| compound | symmetry | case | functional | remark | result |
|---|---|---|---|---|---|
| PdCu2 | C2/m | uniaxial [100] strain of +1.2% | HSE06 | - | electronic density of states near the Fermi level (within about 0.2 eV) 0.217 states/eV per atom; E(ε) − E(0) 0.456 meV/atom; uniaxial stress σ (positive in tension) 1.039 GPa |
| Ag | R-3m | - | optPBE-vdW | - | electronic density of states near the Fermi level (within about 0.2 eV) 0.286 states/eV per atom |
| Mo2Nb3N5 | P-6m2 | - | mBEEF | - | electronic density of states near the Fermi level (within about 0.2 eV) 0.391 states/eV per atom |
| ZrIrCoAl | F-43m | -1.2% biaxial strain in the (001) plane | vdW-DF-cx | - | electronic density of states near the Fermi level (within about 0.2 eV) 0.441 states/eV per atom; mean Fermi velocity ⟨v_F⟩ 3.356 10⁵ m/s; spin polarization near E_F 36.68 %; maximum local spin moment 0.911 Bohr magnetons; E(ε) − E(0) 3.475 meV/atom; average in-plane normal stress (+ tensile, − compressive) -2.759 GPa |
| Sc2InO | R-3m | - | r2SCAN | - | electronic density of states near the Fermi level (within about 0.2 eV) 0.295 states/eV per atom; mean Fermi velocity ⟨v_F⟩ 5.432 10⁵ m/s; directionally averaged bare plasma frequency 3.966 eV; bare in-plane plasma frequency ω_p,ab 4.636 eV; Drude plasma energy ħω_p along the c axis 2.048 eV; (ρλ)_avg over directions 19.61 10⁻¹⁶ Ω m² |
| InSbS | P2_1/m | with the lattice vectors of InAsS | PBEsol | - | electronic density of states near the Fermi level (within about 0.2 eV) 0.270 states/eV per atom |
| Y2TeSe | R3m | uniaxial [11-20] strain of +1.5% | r2SCAN | - | electronic density of states near the Fermi level (within about 0.2 eV) 0.176 states/eV per atom; E(ε) − E(0) 1.583 meV/atom; uniaxial stress σ (positive in tension) 1.274 GPa |
| LaYAgZn | F-43m | - | r2SCAN | - | electronic density of states near the Fermi level (within about 0.2 eV) 0.782 states/eV per atom; mean Fermi velocity ⟨v_F⟩ 3.889 10⁵ m/s; directionally averaged bare plasma frequency 3.863 eV; (ρλ)_avg over directions 15.68 10⁻¹⁶ Ω m² |
| PdSi2 | Pnnm | - | HSE06 | - | electronic density of states near the Fermi level (within about 0.2 eV) 0.258 states/eV per atom |
| MgCdInBi | Pmmm | -2.4% strain along the [001] axis, no transverse cell relaxation | vdW-DF-C09 | - | electronic density of states near the Fermi level (within about 0.2 eV) 0.408 states/eV per atom; mean Fermi velocity ⟨v_F⟩ 9.506 10⁵ m/s |
| ZrAuCd4 | P6/mmm | on the lattice of ZrAuZn4 | r2SCAN+SOC | - | electronic density of states near the Fermi level (within about 0.2 eV) 0.378 states/eV per atom |
| Ca2ZnSi | Amm2 | - | HSE06 | - | electronic density of states near the Fermi level (within about 0.2 eV) 0.359 states/eV per atom; mean Fermi velocity ⟨v_F⟩ 4.791 10⁵ m/s |
| La2SnSe | P4/mmm | - | HSE06 | - | electronic density of states near the Fermi level (within about 0.2 eV) 0.176 states/eV per atom; mean Fermi velocity ⟨v_F⟩ 6.039 10⁵ m/s; G_VRH 32.92 GPa; isotropic Young's modulus in the Voigt–Reuss–Hill (VRH) scheme 83.00 GPa; elastic stiffness coefficient c11 92.97 GPa; elastic stiffness coefficient c12 58.82 GPa |
| L12 Pt3Sn | - | +2% biaxial strain parallel to (001), zero out-of-plane strain | PBEsol | - | electronic density of states near the Fermi level (within about 0.2 eV) 0.316 states/eV per atom; mean Fermi velocity ⟨v_F⟩ 3.002 10⁵ m/s; E(ε) − E(0) 18.65 meV/atom; average in-plane normal stress (+ tensile, − compressive) 8.747 GPa |
| Ni2CuAl | Pmmm | - | r2SCAN+rVV10 | - | electronic density of states near the Fermi level (within about 0.2 eV) 0.339 states/eV per atom; mean Fermi velocity ⟨v_F⟩ 5.589 10⁵ m/s; directionally averaged bare plasma frequency 5.456 eV; (ρλ)_avg over directions 10.85 10⁻¹⁶ Ω m²; energy per atom referenced to the P4/mmm structure 38.09 meV/atom |
| Mo5Al | Cmmm | - | r2SCAN+SOC | - | electronic density of states near the Fermi level (within about 0.2 eV) 0.898 states/eV per atom |
| HfZr3Zn2 | P4mm | - | mBEEF | - | electronic density of states near the Fermi level (within about 0.2 eV) 0.934 states/eV per atom |
| Zr2AgAs4 | P-4m2 | - | HSE06 | - | electronic density of states near the Fermi level (within about 0.2 eV) 0.152 states/eV per atom; G_VRH 54.75 GPa; isotropic Young's modulus in the Voigt–Reuss–Hill (VRH) scheme 138.6 GPa; elastic stiffness coefficient c11 195.8 GPa; elastic stiffness coefficient c12 87.15 GPa; elastic stiffness coefficient c13 57.24 GPa |
| Mn2OsSi | Pmmm | +1.2% biaxial strain in the (100) plane | LDA | doubtful | electronic density of states near the Fermi level (within about 0.2 eV) 0.712 states/eV per atom; mean Fermi velocity ⟨v_F⟩ 2.293 10⁵ m/s; spin polarization near E_F 66.87 %; maximum local spin moment 2.443 Bohr magnetons |
| ScNb3Zr2 | P-62m | - | PBEsol | - | electronic density of states near the Fermi level (within about 0.2 eV) 1.198 states/eV per atom; directionally averaged bare plasma frequency 4.039 eV; bare in-plane plasma frequency ω_p,ab 4.164 eV; Drude plasma energy ħω_p along the c axis 3.777 eV; (ρλ)_avg over directions 10.43 10⁻¹⁶ Ω m²; basal-plane resistivity scaling figure of merit (ρ_0λ) 10.12 10⁻¹⁶ Ω m² |
| Nb2Mo4CuPt | Pmmm | - | PBEsol | - | electronic density of states near the Fermi level (within about 0.2 eV) 1.064 states/eV per atom |
| GaAl2N2P | P3m1 | -2.25% uniaxial strain along [11-20], other dimensions held | r2SCAN-L | - | electronic density of states near the Fermi level (within about 0.2 eV) 0.072 states/eV per atom |
| Y3Mg2In | P4/mmm | on the lattice of Y3Ag2In | LDA | - | electronic density of states near the Fermi level (within about 0.2 eV) 1.041 states/eV per atom |
| Pt2AsTe | P-6m2 | - | HSE06 | - | electronic density of states near the Fermi level (within about 0.2 eV) 0.504 states/eV per atom; mean Fermi velocity ⟨v_F⟩ 6.457 10⁵ m/s |